[r2SCAN] tetragonal FeAl2S4 (iron thioaluminate) in I-42m: me* in the ab plane = 17 m_e, electron m* (∥ c) = 8.3 m_e
[r2SCAN+rVV10] FrRbO2 in C2/c: hole effective mass along [010] = 3.5 m_e, hole mass 2° off [10−1] = 3.8 m_e, hole mass 4° off [101] = 6.0 m_e
[r2SCAN] orthorhombic intermetallic Ba3Au2In3 in Cmcm: hyperbolic spectral bandwidth Δ(ħω) = 0.00 eV, mean imaginary part of the interband dielectric function from 800 to 2500 nm = 28
[r2SCAN] orthorhombic intermetallic BaAgIn2 in Cmcm: bulk modulus K = 39 GPa
[r2SCAN+rVV10] tetragonal intermetallic Ba4InBi4 in P4_2/nmc: volume per atom = 42.7 Å³/atom
[HSE06] CaVSi4O11 in Pna21: max abs(m) in V atomic spheres = 0.70 Bohr magnetons, max abs(m) in O atomic spheres = 0.11 Bohr magnetons
[r2SCAN+rVV10] triclinic C8H24F6N7NiP in P-1: me*[100] = 5.8 m_e
[r2SCAN+rVV10] triclinic C9H10Br2O in P-1: first-order pressure coefficient of the electronic gap = -14.8 meV/GPa, calculated V(dE_g/dV) = 0.19 eV, calculated rate of change of the minimum vertical gap with the natural logarithm of volume = -0.01 eV, bulk modulus (K) = 12.8 GPa
[r2SCAN] monoclinic intermetallic La4RuPt in C2/c: n(Pt 5d) per atom summed over filled states = 8.8, EF-referenced center of mass of the occupied Pt 5d partial DOS = -3.83 eV
[r2SCAN+U] monoclinic calcium manganese platinum oxide Ca2MnPtO6 in C2/m: electric field gradient Vzz at Ca = -2.95 ×10²¹ V/m², asymmetry parameter of the electric field gradient at Ca = 0.47, absolute value of eQV_zz/h at the calcium nucleus = 2.91 MHz, highest pure quadrupole resonance frequency of calcium = 0.610 MHz, electric field gradient Vzz at Mn = 1.11 ×10²¹ V/m², asymmetry parameter of the electric field gradient at Mn = 0.29
[r2SCAN shifted to the HSE06 gap] orthorhombic thallium strontium indium fluoride TlSrInF6 in Imma: refractive index in the long-wavelength limit = 1.57, high-frequency dielectric constant ε∞ = 2.45, refractive index at a wavelength of 589 nm = 1.58, long-wavelength Δn = 0.023, birefringence at a wavelength of 589 nm = 0.024, Abbe coefficient = 46
[r2SCAN] cubic molybdenum zinc carbide Mo3Zn3C in Fd-3m: G = 133 GPa, elastic modulus = 334 GPa, Poisson's ratio = 0.25, density = 9.10 g/cm^3, bulk modulus (K) = 224 GPa, universal anisotropic index = 0.00
[r2SCAN] hexagonal dysprosium copper silicide DyCuSi in P6_3/mmc: G = 62.7 GPa, elastic modulus = 156 GPa, Poisson's ratio = 0.25, density = 7.64 g/cm^3, bulk modulus (K) = 98.9 GPa, universal anisotropic index = 0.68
[r2SCAN] BaAu4Al8Ge in P4mm: formation enthalpy = -0.53 eV/atom
[r2SCAN] monoclinic intermetallic YAuZn3 in P2_1/m: DOS(EF) = 0.38 per eV per atom
[r2SCAN] rhombohedral intermetallic YMg2Pd9 in R-3m: hyperbolic spectral bandwidth Δ(ħω) = 0.00 eV, mean imaginary part of the interband dielectric function from 800 to 2500 nm = 53